{"formula": "WOSe", "sg": "P21/m", "xc": "r2SCAN+rVV10", "ρ_calc [g/cc]": 9.37, "signed distance to the hull of all other phases (positive above) [meV per atom]": 161, "cohesive energy per atom [eV/atom]": 5.87, "total DOS at the Fermi energy [per eV per atom]": 0.22}
{"formula": "D019 Fe3Ge", "xc": "r2SCAN with spin-orbit coupling in second variation", "μ_orb of the most magnetic atom (r2SCAN) [Bohr magnetons]": 0.052}